Calculated properties

With r²SCAN, we obtain for a neutral Li interstitial in TiPtSi in F-43m (24-atom cell) (remark: doubtful: the moment doesn't fit the electron count, so bands are partly filled on this k-mesh) a total spin magnetic moment of the cell of 0.778 μ_B and a maximum site-projected spin moment of 0.123 μ_B.
Calculations on a neutral P vacancy in chalcopyrite MgSiP2 in I-42d (32-atom cell) with r²SCAN yield a total spin magnetic moment of the cell of 1 μ_B and a maximum site-projected spin moment of 0.124 μ_B.
With GGA-PBE, we obtain for a neutral Si vacancy in Hf2SnSiO8 in I-4m2 (48-atom cell) a total spin magnetic moment of the cell of 4 μ_B and a maximum site-projected spin moment of 0.672 μ_B.
With mBJ, we obtain for a cadmium substitutional on gallium (Cd_Ga) in ordered Ga₀.₅Al₀.₅BN₂ in R3m (1 of 4 replaced) (remark: doubtful) a total spin magnetic moment of the cell of 1 μ_B and a maximum site-projected spin moment of 0.253 μ_B.
With GGA-PBE, we obtain for a cadmium substitutional on iron (Cd_Fe) in potassium iron telluride (KFeTe₂) in C2/c (1-in-8 doping, with +3% equibiaxial strain parallel to (010)) (remark: doubtful: the moment doesn't fit the electron count, so bands are partly filled on this k-mesh) a total spin magnetic moment of the cell of 4.673 μ_B and a maximum site-projected spin moment of 3.067 μ_B.
Calculations on a neutral vacancy on the tungsten sublattice (V_W) in scheelite O₄SrW (24 atoms per supercell) with GGA-PBE yield a total spin magnetic moment of the cell of 6 μ_B and a maximum site-projected spin moment of 1.385 μ_B.
Calculations on an oxygen substitutional on hydrogen (O_H) in ordered K₀.₅Rb₀.₅H in P4/mmm (doped with 25% oxygen) with r2SCAN+D3(BJ) yield a total spin magnetic moment of the cell of 1 μ_B and a maximum site-projected spin moment of 0.373 μ_B.
Calculations on Mn substituting for Ni in NiCu2 in Fm-3m (1 in 8) with LDA (remark: doubtful: the moment doesn't fit the electron count, so bands are partly filled on this k-mesh) yield a total spin magnetic moment of the cell of 3.832 μ_B and a maximum site-projected spin moment of 3.233 μ_B.
With vdW-DF-cx, we obtain for a neutral Cl interstitial in beta-MgCl2 in P-3m1 (under +1% of biaxial strain in the (0001) plane, 72-atom cell) a total spin magnetic moment of the cell of 1 μ_B and a maximum site-projected spin moment of 0.434 μ_B.
With GGA-PBEsol, we obtain for a neutral vacancy on the lanthanum sublattice (V_La) in lanthanum indium nitride (LaIn₂N₃) in P3̄m1 (24 atoms per supercell) (remark: doubtful: the moment doesn't fit the electron count, so bands are partly filled on this k-mesh) a total spin magnetic moment of the cell of 2.299 μ_B and a maximum site-projected spin moment of 0.257 μ_B.
With GGA-PBEsol, we obtain for a neutral vacancy on the lanthanum sublattice (V_La) in rhombohedral AlLaO₃ in R3̄c (40 atoms per supercell) (remark: doubtful: the moment doesn't fit the electron count, so bands are partly filled on this k-mesh) a total spin magnetic moment of the cell of 1.484 μ_B and a maximum site-projected spin moment of 0.062 μ_B.
Calculations on a neutral Mg vacancy in MgZnO2 in Pmc21 (32-atom cell) with r²SCAN yield a total spin magnetic moment of the cell of 2 μ_B and a maximum site-projected spin moment of 0.363 μ_B.
With optB88-vdW, we obtain for a carbon substitutional on nitrogen (C_N) (next to 4 Ga) in gallium aluminum nitride (Ga₂AlN₃) in P3m1 (+4.5% biaxial strain in the (0001) plane (cubic {111}), 1 in 12 substituted) (remark: doubtful: the moment doesn't fit the electron count, so bands are partly filled on this k-mesh) a total spin magnetic moment of the cell of 0.542 μ_B and a maximum site-projected spin moment of 0.215 μ_B.
Calculations on a neutral vacancy on the yttrium sublattice (V_Y) (site 1 of 2) in cubic O₃Y₂ (40 atoms per supercell) with r2SCAN+D3(BJ) yield a total spin magnetic moment of the cell of 3 μ_B and a maximum site-projected spin moment of 0.654 μ_B.
With r2SCAN+rVV10, we obtain for a mercury substitutional on indium (Hg_In) in ordered In₀.₂₅Al₀.₇₅As₀.₂₅Sb₀.₇₅ in R3m (1 of 4 replaced) (remark: doubtful: the moment doesn't fit the electron count, so bands are partly filled on this k-mesh) a total spin magnetic moment of the cell of 0.556 μ_B and a maximum site-projected spin moment of 0.071 μ_B.
Calculations on a neutral vacancy on the indium sublattice (V_In) (next to 4 Sb) in ordered In₀.₅Al₀.₅Sb₀.₅As₀.₅ in P3m1 (36 atoms per supercell) with PBE0 (remark: doubtful: the moment doesn't fit the electron count, so bands are partly filled on this k-mesh) yield a total spin magnetic moment of the cell of 1.498 μ_B and a maximum site-projected spin moment of 0.088 μ_B.
With GGA-PBE, we obtain for a neutral N vacancy (site 5 of 16) in Si9Ge3N16 in P1 (28-atom cell) a total spin magnetic moment of the cell of 1 μ_B and a maximum site-projected spin moment of 0.097 μ_B.
With r²SCAN, we obtain for a neutral vacancy on the manganese sublattice (V_Mn) in manganese sulfide (MnS) in R3̄m (28 atoms per supercell) (remark: doubtful: the moment doesn't fit the electron count, so bands are partly filled on this k-mesh) a total spin magnetic moment of the cell of 3.854 μ_B and a maximum site-projected spin moment of 4.239 μ_B.
Calculations on a vanadium substitutional on tungsten in ordered W₀.₅Mo₀.₅O₃ in P4mm (1-in-4 doping, with -1.5% equibiaxial strain parallel to (001)) with GGA-PBE (remark: doubtful) yield a total spin magnetic moment of the cell of 0.106 μ_B and a maximum site-projected spin moment of 0.008 μ_B.
With GGA-PBEsol, we obtain for a neutral vacancy on the indium sublattice (V_In) in indium arsenide (InAs) (32 atoms per supercell) (remark: doubtful: the moment doesn't fit the electron count, so bands are partly filled on this k-mesh) a total spin magnetic moment of the cell of 1.449 μ_B and a maximum site-projected spin moment of 0.087 μ_B.
With LDA, we obtain for a tellurium substitutional on iodine (Te_I) in Cs₂FI in P4/mbm (1 of 8 replaced) a total spin magnetic moment of the cell of 1 μ_B and a maximum site-projected spin moment of 0.722 μ_B.
Calculations on a neutral vacancy on the germanium sublattice (V_Ge) in GeN₄Si₂ in Cc (28 atoms per supercell) with GGA-PBE yield a total spin magnetic moment of the cell of 4 μ_B and a maximum site-projected spin moment of 0.610 μ_B.
Calculations on Bi substituting for Zr in HfZrO4 in P-4m2 (1 in 4) with rev-vdW-DF2 yield a total spin magnetic moment of the cell of 1 μ_B and a maximum site-projected spin moment of 0.145 μ_B.
Calculations on a nitrogen substitutional on oxygen (N_O) (site 6 of 7) in ordered W₀.₇₅Mo₀.₂₅O₃ in Cm (doped with 4.17% nitrogen) with GGA-PBEsol yield a total spin magnetic moment of the cell of 1 μ_B and a maximum site-projected spin moment of 0.408 μ_B.
Calculations on a neutral vacancy on the strontium sublattice (V_Sr) in tetragonal MoO₄Sr (24 atoms per supercell) with PW91 yield a total spin magnetic moment of the cell of 2 μ_B and a maximum site-projected spin moment of 0.471 μ_B.
With r2SCAN+D3(BJ), we obtain for a niobium substitutional on hafnium (Nb_Hf) in CdI2-type HfSe₂ (1 of 9 replaced) a total spin magnetic moment of the cell of 1 μ_B and a maximum site-projected spin moment of 0.540 μ_B.
Calculations on a bismuth substitutional on sulfur (Bi_S) (site 1 of 2) in ordered MgS₀.₅Se₀.₅ in P3m1 (1 of 8 replaced) with GGA-PBE (remark: doubtful: the moment doesn't fit the electron count, so bands are partly filled on this k-mesh) yield a total spin magnetic moment of the cell of 0.779 μ_B and a maximum site-projected spin moment of 0.265 μ_B.
Calculations on a neutral Si vacancy in willemite-II Si3N4 in I-43d (28-atom cell) with LDA yield a total spin magnetic moment of the cell of 4 μ_B and a maximum site-projected spin moment of 0.428 μ_B.
With r²SCAN, we obtain for a neutral hydrogen interstitial (Hᵢ) in CO₈Si₃ in C2 (24 atoms per supercell) a total spin magnetic moment of the cell of 1 μ_B and a maximum site-projected spin moment of 0.435 μ_B.
Calculations on a nitrogen substitutional on sulfur (N_S) in B1 BaS (doped with 6.25% nitrogen) with r²SCAN yield a total spin magnetic moment of the cell of 1 μ_B and a maximum site-projected spin moment of 0.931 μ_B.
With GGA-PBE, we obtain for a neutral vacancy on the nitrogen sublattice (V_N) (site 5 of 6) in ordered In₀.₅Al₀.₅N in P3m1 (36 atoms per supercell) (remark: doubtful) a total spin magnetic moment of the cell of 0.118 μ_B and a maximum site-projected spin moment of 0.009 μ_B.
With GGA-PBEsol, we obtain for a neutral vacancy on the magnesium sublattice (V_Mg) (site 2 of 3) in magnesium cadmium zinc selenide (Mg₃CdZn₂Se₆) in P3m1 (36 atoms per supercell) (remark: doubtful: the moment doesn't fit the electron count, so bands are partly filled on this k-mesh) a total spin magnetic moment of the cell of 1.556 μ_B and a maximum site-projected spin moment of 0.236 μ_B.